{"formula": "adsorbed O atom on the bare (110) surface of tungsten", "case": "adsorbate surface density 0.88 × 10¹⁸ m⁻²", "xc": "r2SCAN+rVV10", "deformation energy of the surface [eV]": 0.14, "interaction energy of the deformed adsorbate and surface [eV]": -7.45, "nonlocal dispersion term of the adsorption energy [eV]": -0.11, "zero-point energy change on adsorption [eV]": 0.07, "highest harmonic wavenumber of the adsorbate [cm-1]": 522}